Crystal & Symmetry & Theory & Result & experiment \\
\hline
Zr$_{2}$Si & I4/mcm & phonons alone in r2SCAN, at 300 K & electron mean free path λ at 300 K (r2SCAN, with any SOC correction) 9.9 nm; electron-phonon resistivity ρ$_{e}$-ph at T = 300 K 20.45 micro-ohm cm & resistivity 49.4 μΩ cm (tetragonal) \\
Hf$_{3}$BN$_{2}$ & Immm & the Boltzmann equation for a metal (on r2SCAN's electron-phonon coupling, with PBEsol's spin-orbit correction) & electron mean free path λ at 300 K (r2SCAN, with any SOC correction) 9.1 nm; electron-phonon resistivity ρ$_{e}$-ph at T = 300 K 16.59 micro-ohm cm; line resistivity at 8 nm linewidth and 300 K (square cross-section, r2SCAN with any spin-orbit coupling correction) 22.1 micro-ohm cm; Drude relaxation time at 300 K (r2SCAN, with any spin-orbit correction) 10.7 fs; maximum-to-minimum directional resistivity ratio from r2SCAN with any spin-orbit coupling correction 1.43; r2SCAN electron-phonon resistivity at 300 K in the lowest-resistivity direction, including any SOC correction 13.89 micro-ohm cm & - \\
TlSn4Se8 & R-3m & the Boltzmann equation for a metal (on r2SCAN's electron-phonon coupling, with PBEsol's spin-orbit correction) & electron mean free path λ at 300 K (r2SCAN, with any SOC correction) 2.9 nm; ρ$_{ph}$(300 K) from r2SCAN with any SOC correction 189.27 micro-ohm cm; line resistivity at 8 nm linewidth and 300 K (square cross-section, r2SCAN with any spin-orbit coupling correction) 163.9 micro-ohm cm; electron mean free time in the Drude model at 300 K 5.54 fs; maximum-to-minimum directional resistivity ratio from r2SCAN with any spin-orbit coupling correction 7.37; r2SCAN electron-phonon resistivity at 300 K in the lowest-resistivity direction, including any SOC correction 134.74 micro-ohm cm & - \\
Ba$_{2}$Nb$_{5}$O$_{9}$ & P4/mmm & phonons alone in r2SCAN, at 300 K & electron mean free path λ at 300 K (r2SCAN, with any SOC correction) 14.1 nm; electron-phonon resistivity ρ$_{e}$-ph at T = 300 K 23.87 micro-ohm cm & - \\
Sc4Bi3Se & Cmmm & the Boltzmann equation for a metal (on r2SCAN's electron-phonon coupling, with PBEsol's spin-orbit correction) & electron mean free path λ at 300 K (r2SCAN, with any SOC correction) 7.4 nm; electron-phonon resistivity ρ$_{e}$-ph at T = 300 K 35.56 micro-ohm cm; line resistivity at 8 nm linewidth and 300 K (square cross-section, r2SCAN with any spin-orbit coupling correction) 51.5 micro-ohm cm; Drude relaxation time at 300 K (r2SCAN, with any spin-orbit correction) 13.6 fs; maximum-to-minimum directional resistivity ratio from r2SCAN with any spin-orbit coupling correction 1.13; r2SCAN electron-phonon resistivity at 300 K in the lowest-resistivity direction, including any SOC correction 33.51 micro-ohm cm & - \\
Mg$_{5}$Ga$_{2}$ & Ibam & phonons alone in r2SCAN, at 300 K & electron mean free path λ at 300 K (r2SCAN, with any SOC correction) 10.0 nm; ρ$_{ph}$(300 K) from r2SCAN with any SOC correction 16.66 micro-ohm cm & - \\
PrRu3B2 & P6/mmm & phonons alone in r2SCAN, at 300 K & electron mean free path λ at 300 K (r2SCAN, with any SOC correction) 3.5 nm; ρ$_{ph}$(300 K) from r2SCAN with any SOC correction 34.56 micro-ohm cm & - \\
W$_{2}$Si & I4/mcm & the Boltzmann equation for a metal (on r2SCAN's electron-phonon coupling, with PBEsol's spin-orbit correction) & electron mean free path λ at 300 K (r2SCAN, with any SOC correction) 4.2 nm; electron-phonon resistivity ρ$_{e}$-ph at T = 300 K 24.87 micro-ohm cm; line resistivity at 8 nm linewidth and 300 K (square cross-section, r2SCAN with any spin-orbit coupling correction) 23.6 micro-ohm cm; Drude relaxation time at 300 K (r2SCAN, with any spin-orbit correction) 6.7 fs; maximum-to-minimum directional resistivity ratio from r2SCAN with any spin-orbit coupling correction 1.88; r2SCAN electron-phonon resistivity at 300 K in the lowest-resistivity direction, including any SOC correction 17.11 micro-ohm cm & - \\
CrB-type HfAl & Cmcm & the Boltzmann equation for a metal (on r2SCAN's electron-phonon coupling, with PBEsol's spin-orbit correction) & electron mean free path λ at 300 K (r2SCAN, with any SOC correction) 5.6 nm; ρ$_{ph}$(300 K) from r2SCAN with any SOC correction 25.26 micro-ohm cm; line resistivity at 8 nm linewidth and 300 K (square cross-section, r2SCAN with any spin-orbit coupling correction) 19.6 micro-ohm cm; Drude relaxation time at 300 K (r2SCAN, with any spin-orbit correction) 8.6 fs; maximum-to-minimum directional resistivity ratio from r2SCAN with any spin-orbit coupling correction 2.85; r2SCAN electron-phonon resistivity at 300 K in the lowest-resistivity direction, including any SOC correction 14.78 micro-ohm cm & - \\
Sc$_{4}$GeS$_{3}$ & I4/mmm & phonons alone in r2SCAN, at 300 K & electron mean free path λ at 300 K (r2SCAN, with any SOC correction) 7.3 nm; electron-phonon resistivity ρ$_{e}$-ph at T = 300 K 21.85 micro-ohm cm & - \\
MoAlSi & P3$_{2}$12 & phonons alone in r2SCAN, at 300 K & electron mean free path λ at 300 K (r2SCAN, with any SOC correction) 4.4 nm; electron-phonon resistivity ρ$_{e}$-ph at T = 300 K 47.00 micro-ohm cm & - \\
YHfPt6 & P4/mmm & the Boltzmann equation for a metal (on r2SCAN's electron-phonon coupling, with PBEsol's spin-orbit correction) & electron mean free path λ at 300 K (r2SCAN, with any SOC correction) 15.7 nm; ρ$_{ph}$(300 K) from r2SCAN with any SOC correction 18.10 micro-ohm cm; line resistivity at 8 nm linewidth and 300 K (square cross-section, r2SCAN with any spin-orbit coupling correction) 33.1 micro-ohm cm; Drude relaxation time at 300 K (r2SCAN, with any spin-orbit correction) 22.3 fs; maximum-to-minimum directional resistivity ratio from r2SCAN with any spin-orbit coupling correction 1.13; r2SCAN electron-phonon resistivity at 300 K in the lowest-resistivity direction, including any SOC correction 17.42 micro-ohm cm & - \\
Ti$_{3}$SnO & Cmcm & the Boltzmann equation for a metal (on r2SCAN's electron-phonon coupling, with PBEsol's spin-orbit correction) & electron mean free path λ at 300 K (r2SCAN, with any SOC correction) 2.1 nm; ρ$_{ph}$(300 K) from r2SCAN with any SOC correction 83.85 micro-ohm cm; line resistivity at 8 nm linewidth and 300 K (square cross-section, r2SCAN with any spin-orbit coupling correction) 70.0 micro-ohm cm; Drude relaxation time at 300 K (r2SCAN, with any spin-orbit correction) 5.6 fs; electrical resistivity anisotropy ratio (max/min) 2.11; phonon-limited electrical resistivity at 300 K in the lowest-resistivity direction 60.71 micro-ohm cm & - \\
CaZnSi & P6$_{3}$/mmc & phonons alone in r2SCAN, at 300 K & electron mean free path λ at 300 K (r2SCAN, with any SOC correction) 17.7 nm; electron-phonon resistivity ρ$_{e}$-ph at T = 300 K 80.39 micro-ohm cm & - \\
V-phase Sc$_{2}$AlSi$_{2}$ & - & phonons alone in r2SCAN, at 300 K & electron mean free path λ at 300 K (r2SCAN, with any SOC correction) 9.0 nm; electron-phonon resistivity ρ$_{e}$-ph at T = 300 K 26.76 micro-ohm cm & - \\
Zr2GeSi3 & Pmmn & phonons alone in r2SCAN, at 300 K & electron mean free path λ at 300 K (r2SCAN, with any SOC correction) 14.1 nm; ρ$_{ph}$(300 K) from r2SCAN with any SOC correction 18.75 micro-ohm cm & - \\